Calculated properties

1. zinc-blende InP, gallium interstitial migration, path: the lowest for long-range travel, charge +3: HSE06 (remark: the same calculation in r2SCAN missed its lab check) volume of migration, defined as +∂E_m/∂p 9.6 Å^3, strain derivative of the migration barrier for biaxial strain in the (001) plane (tensile positive), minimum over orientations -59 meV/%, biaxial strain sensitivity of the activation energy for migration, (001) plane, tension positive, signed maximum over orientations 2 meV/%, smallest signed change in migration barrier per unit tensile strain over all orientations, uniaxial stress along [110] -29 meV/%, maximum strain derivative of the migration barrier over orientations, uniaxial stress along [110] (tensile strain positive) 23 meV/%
2. theta-Al2O3 [C2/m], Fe migration by the vacancy mechanism, path: the lowest for long-range travel along one line, on Al's site, paired with a vacancy of Al, charge -3: PBEsol (remark: a rival form or path lies close; not checked against measurements) volume of migration, defined as +∂E_m/∂p -3.1 Å^3
3. cassiterite (SnO2), ruthenium interstitial migration, path: the lowest for long-range travel, charge +2: HSE06 (remark: a change of spin could lower the barrier; a rival form or path lies close; not checked against measurements) volume of migration, defined as +∂E_m/∂p 3.3 Å^3
4. cubic Y2O3 [Ia-3], P migration by the interstitial mechanism, path: the lowest for long-range travel, charge -1: r²SCAN (remark: a rival form or path lies close; not checked against measurements) volume of migration, defined as +∂E_m/∂p 4.0 Å^3, strain derivative of the migration barrier for biaxial strain in the (001) plane (tensile positive), minimum over orientations -131 meV/%, biaxial strain sensitivity of the activation energy for migration, (001) plane, tension positive, signed maximum over orientations 15 meV/%, smallest signed change in migration barrier per unit tensile strain over all orientations, uniaxial stress along [110] -114 meV/%, maximum strain derivative of the migration barrier over orientations, uniaxial stress along [110] (tensile strain positive) 73 meV/%
5. cubic Sc2O3, lanthanum interstitial migration, path: the lowest for long-range travel, charge +3: r²SCAN (remark: a rival form or path lies close; not checked against measurements) volume of migration, defined as +∂E_m/∂p 7.0 Å^3, strain derivative of the migration barrier for biaxial strain in the (001) plane (tensile positive), minimum over orientations -166 meV/%, biaxial strain sensitivity of the activation energy for migration, (001) plane, tension positive, signed maximum over orientations -45 meV/%, smallest signed change in migration barrier per unit tensile strain over all orientations, uniaxial stress along [110] -80 meV/%, maximum strain derivative of the migration barrier over orientations, uniaxial stress along [110] (tensile strain positive) 20 meV/%
6. bixbyite In2O3, chromium interstitial migration, path: the lowest for long-range travel, charge +3: PBEsol (remark: depends on the cell's size; a rival form or path lies close; not checked against measurements) volume of migration, defined as +∂E_m/∂p 6.5 Å^3
7. quartz-type GeO2, platinum interstitial migration, path: the lowest for long-range travel along one line, charge 0: r²SCAN (remark: a rival form or path lies close; energies and stresses disagree on it; not checked against measurements) volume of migration, defined as +∂E_m/∂p 5.6 Å^3
8. rock-salt TaC, diffusion of the Nb_Ta-v_Ta complex, path: the lowest for long-range travel: r²SCAN (remark: a rival form or path lies close; not checked against measurements) volume of migration, defined as +∂E_m/∂p 7.7 Å^3, strain derivative of the migration barrier for biaxial strain in the (001) plane (tensile positive), minimum over orientations -448 meV/%, biaxial strain sensitivity of the activation energy for migration, (001) plane, tension positive, signed maximum over orientations -175 meV/%, smallest signed change in migration barrier per unit tensile strain over all orientations, uniaxial stress along [100] -190 meV/%, maximum strain derivative of the migration barrier over orientations, uniaxial stress along [100] (tensile strain positive) 41 meV/%